Task: estimate the HISS result for a Se-on-O substitution (SeO) in m-HfO<sub>2</sub> (O site, CN = 3 (Hf), d<sub>avg</sub> = 2.08 Å, M = 0 μB (q = 0), 1 μB (q = -1)) (remark: such values missed their lab check).
Answer: vertical electron photoionization energy of the defect in charge state -1 1.32 eV